Calculations on SrCdPBr in R3m, No. 160 with r2SCAN yield a hole mass (harmonic mean over directions) of 0.366 m_e, an elastic constant C11 of 80.10 GPa, an elastic constant C12 of 21.26 GPa, an elastic constant C13 of 6.59 GPa and an elastic constant C33 of 24.20 GPa.
Calculations on TaNbO5 in Pm (+2.4% biaxial strain in the (001) plane) with HSE06 yield a calculated band gap of 2.76 eV.
Calculations on intermetallic Cu3Al in Pm-3m, No. 221 (using the Ni3Al cell parameters) with EAM (force field) yield a bulk modulus of 72 GPa.
With SCAN, we obtain for elpasolite CoKCs2F6 a calculated band gap of 0.00 eV.
Calculations on calcium titanium lead oxide (CaTiPb2O6) in P4mm, No. 99 with PET-OMat-S (machine-learned potential) yield a volume of 15.1 Å³/atom.
Calculations on La4InSnGe4 in P4/m with optPBE-vdW yield a volume of 27.0 Å³/atom.
With HSEsol, we obtain for Co2AgCu in I-4m2 (remark: doubtful: the cells may be in different spin or electronic states, so their differences needn't come from the stated change) a density of states within about 0.4 eV of the Fermi level of 0.286 states/eV per atom, a spin polarisation near the Fermi level of -19.35 % and a largest spin moment on one atom of 2.100 μB.
Calculations on cesium hexachlorotantalate in R-3, No. 148 with PBEsol yield an electron effective mass of 1.17 m_e.
With r2SCAN, we obtain for IrCuO4 in Cmmm a bulk modulus of 207 GPa.
Calculations on In3KP2Te2 in P-4m2, No. 115 with HSE06 yield a calculated smallest direct gap of 1.278 eV.
With PET-OMAD-S+D3(BJ) (machine-learned potential), we obtain for Li2GeTe3 in Imm2, No. 44 a volume of 27.7 Å³/atom.
Calculations on barium palladium sulfide (Ba2PdS) in R-3m, No. 166 with M05 yield a calculated smallest direct gap of 1.668 eV.